Q: What does PBEsol give for tetragonal Mo4Ta (I4/m) (biaxially strained by +3.6% in the (001) plane, cell otherwise fixed) (remark: without LO-TO splitting)?
A: The top zone-centre optical mode is 227 1/cm.

Q: What does DD-r2SCANH give for MgCN2 (R-3m) (+1% uniaxial strain along [0001], other dimensions held)?
A: The calculated lowest direct band-gap energy E_dir is 7.262 eV.

Task: estimate the r2SCAN-L result for hexagonal GaPt2Mg4Ge (P-6m2).
Answer: electronic DOS in a window of about ±0.2 eV centered on the Fermi energy 0.161 states/eV per atom

Q: What does PET-MAD-S 1.6 (machine-learned potential) give for MgZnK2F6 (Fm-3m)?
A: The atomic volume is 12.9 Å³/atom.

Q: What does PET-OMat-S (machine-learned potential) give for orthorhombic Pd2AuNi5 (Cmmm)?
A: The compression modulus is 178 GPa.

Q: What does PBEsol give for monoclinic Cs5H3F2 (C2/m) (-2.4% (001) biaxial strain)?
A: The energy relative to the unstrained structure is 3.233 meV/atom and the average in-plane stress (σ_xx + σ_yy)/2 (tensile > 0) is -0.780 GPa.

Q: What does PBEsol give for orthorhombic Au5Mn (Cmmm) (in the MnPd5 lattice)?
A: The magnetic moment per atom is 0.69 μ_B/atom.

Task: estimate the r2SCAN result for Cd4ZnSTe4 (R3m) (-1% biaxial strain in the (11-20) plane).
Answer: lowest ω_opt(Γ) (< 0 if imaginary) 21.36 1/cm